{"compound": "Cs2SnCdI6 (cesium tin cadmium iodide)", "space_group": "#83", "system": "-0.75% biaxial strain in the (100) plane", "method": "PBEsol", "remark": "doubtful: it includes the strain energy of another functional's geometry", "strain energy [meV/atom]": -1.283}
{"compound": "CdZnGa4O8 (cadmium zinc gallium oxide)", "space_group": "#216", "system": "-1.2% biaxial strain in the (110) plane", "method": "PBEsol", "strain energy [meV/atom]": 3.091, "mean in-plane normal stress in the tension-positive convention [GPa]": -3.548}
{"compound": "TiO2 (titanium oxide)", "space_group": "#152", "system": "-0.75% uniaxial strain along [0001]", "method": "Buckingham (force field)", "strain energy [meV/atom]": 0.081, "axial stress under uniaxial loading (tensile positive) [GPa]": -0.163}
{"compound": "HfSnO4 (hafnium tin oxide)", "space_group": "#65", "system": "+3% uniaxial strain along [100], other dimensions held", "method": "PBE", "strain energy [meV/atom]": 11.69, "axial stress under uniaxial loading (tensile positive) [GPa]": 9.791}
{"compound": "tetragonal perovskite PbTiO3", "system": "-0.8% uniaxial strain along [001]", "method": "PW91", "strain energy [meV/atom]": 0.102, "axial stress under uniaxial loading (tensile positive) [GPa]": -0.215}
{"compound": "ordered Ge0.5Si0.5O2", "space_group": "#173", "system": "+3% uniaxial strain along [0001], other dimensions held", "method": "PET-OMAD-S (machine-learned potential)", "strain energy [meV/atom]": 8.860, "axial stress under uniaxial loading (tensile positive) [GPa]": 5.723}
{"compound": "VTa2NbC4", "space_group": "Pmm2", "system": "-1.5% uniaxial strain along [100]", "method": "LDA", "strain energy [meV/atom]": 3.804, "axial stress under uniaxial loading (tensile positive) [GPa]": -7.696}
{"compound": "TiSn2S5Se", "space_group": "#156", "system": "+2.25% uniaxial strain along [0001], other dimensions held", "method": "PBE+D3(BJ)", "strain energy [meV/atom]": 0.597, "axial stress under uniaxial loading (tensile positive) [GPa]": 0.697}
{"compound": "GeSi3O8", "space_group": "P3", "system": "+1.2% biaxial strain in the (0001) plane", "method": "PBEsol", "strain energy [meV/atom]": 0.561, "mean in-plane normal stress in the tension-positive convention [GPa]": 0.711}
{"compound": "Hg4Zn4S7Se", "space_group": "#156", "system": "-4.5% uniaxial strain along [0001], other dimensions held", "method": "r²SCAN+D4", "remark": "doubtful: it includes the strain energy of another functional's geometry", "strain energy [meV/atom]": 1.641}
{"compound": "CdHgSTe", "space_group": "#25", "system": "-1% biaxial strain in the (001) plane", "method": "Stillinger-Weber (force field)", "strain energy [meV/atom]": 1.103, "mean in-plane normal stress in the tension-positive convention [GPa]": -0.613}
{"compound": "intermetallic TiTaAl4", "space_group": "#74", "system": "+3% uniaxial strain along [010]", "method": "MACE-MPA-0 (machine-learned potential)", "strain energy [meV/atom]": 5.002, "axial stress under uniaxial loading (tensile positive) [GPa]": 3.409}